Ag_Mo in a-Mo2C, site average by r²SCAN (remark: not checked against measurements; a learned potential made the glass; sites were chosen for an easy hop of the host's atom) → binding energy with an adjacent molybdenum vacancy, positive when binding is favorable 0.42 eV
Zr on Mo's site in amorphous MoN, mean over sites by r²SCAN (remark: not checked against measurements; a learned potential made the glass; some hops differ from the host atom's; sites were chosen for an easy hop of the host's atom) → binding energy with an adjacent molybdenum vacancy, positive when binding is favorable 0.62 eV, vacancy-hop activation energy relative to Mo self-diffusion (migration barrier difference minus binding energy) -1.00 eV